{"formula": "iridium", "sg": "Fm-3m", "case": "randomly distributed Ta_Ir substitutional defects, N_defects/N_sites = 5.8/100", "xc": "r²SCAN on PBEsol geometries", "electronic density of states at the Fermi energy, N(EF) [states/(eV atom)]": 0.80}